Calculated properties

When a (100) film of Fr2SnI4 (about 12 Å thick (on the ordered crystal's own axes), with Cl for the outermost I) is calculated with HISS, the calculated band-gap energy is 2.38 eV. When Ta<sub>4</sub>Mo<sub>2</sub>Zn<sub>3</sub>Ga (Amm2) is calculated with DFT-PBEsol, the N(E) within ~0.4 eV of E<sub>F</sub> is 0.459 states/eV per atom. We ran SOGGA on Au<sub>8</sub>ZnAl<sub>2</sub> (P-1) (remark: doubtful: it includes the strain energy of another functional's geometry) and found that its heat of formation is -0.22 eV/atom. When S substituting for O in Zr6NO (R32) (1 in 4) is calculated with MACE-MPA-0 (machine-learned potential) (remark: doubtful: a label or description may not fit the structure that was computed), the substitution energy is 2.82 eV. When YMn2Ge2(100) (I4/mmm) (t_film = 7.8 Å) is calculated with hybrid DFT (HSE06), the calculated band-gap energy is 0.00 eV. We ran DFT (r2SCAN) on CoNi<sub>4</sub>Cu<sub>3</sub>(11-20) (P3m1) (4.9 Å film) and found that its electron work function is 4.36 eV. We ran PET-OMAD-S+D3(BJ) (machine-learned potential) on a free-standing 2D crystal of WMoS<sub>2</sub>Te<sub>2</sub> (P2/m) (1 layer) and found that its heat of formation is -0.35 eV/atom. We ran DFT-PBEsol on a Mg-for-Al substitution (MgAl) in 211 MAX phase Nb<sub>2</sub>AlC (1 in 8) and found that its N(E) within ~0.4 eV of E<sub>F</sub> is 0.378 states/eV per atom. When TaCo<sub>6</sub>Ge<sub>6</sub> (P6/mmm) is calculated with DFT-PBEsol, the lowest optical-branch frequency at the BZ center (negative for an imaginary mode) is -66.78 cm-1. When a S-for-O substitution (SO) in Li<sub>8</sub>NbO<sub>6</sub> (R-3) (16.7% S) is calculated with DFT-PBEsol (remark: doubtful: a missing or small moment may come from starting with too little spin, or none), the N(E) within ~0.4 eV of E<sub>F</sub> is 0.370 states/eV per atom. We ran hybrid DFT (HSE06) on a neutral Zr antisite on the Cu site (ZrCu) in HfZr<sub>2</sub>Cu (P4/mmm) (32-atom cell, from the pure elements) (remark: doubtful: it includes the strain energy of another functional's geometry) and found that its formation energy E<sub>f</sub> is 2.38 eV. When a neutral H interstitial defect (H<sub>i</sub>) in Sc<sub>2</sub>AgGa<sub>2</sub> (P4/mbm) (30-atom cell, from the pure elements) is calculated with DFT-PBEsol, the formation energy E<sub>f</sub> is -0.49 eV. When Fe<sub>4</sub>Ni(10-11) (R-3m) (8.4 Å film) is calculated with SOGGA, the N(E) within ~0.2 eV of E<sub>F</sub> is 1.153 states/eV per atom, the spin polarization P close to the Fermi level is -70.31 % and the max. atomic spin moment m<sub>s</sub> is 2.894 μB. We ran DFT (r2SCAN) on CsSmS<sub>2</sub>(11-20) (R-3m) (4.2 Å film) and found that its γ<sub>surf</sub> is 0.42 J m⁻². When a neutral Al-on-Ni antisite in Nb2NiAl3 (P63/mmc) (36-atom cell, from the pure elements) is calculated with BEEF-vdW (remark: doubtful: it includes the strain energy of another functional's geometry), the formation energy E<sub>f</sub> is 0.97 eV. When a P-for-Mg substitution (PMg) in antifluorite Mg<sub>2</sub>Ge (Fm-3m) (1 in 16) is calculated with HSE12s (remark: doubtful), the total spin magnetic moment of the cell is 0.250 μB and the max. atomic spin moment m<sub>s</sub> is 0.004 μB.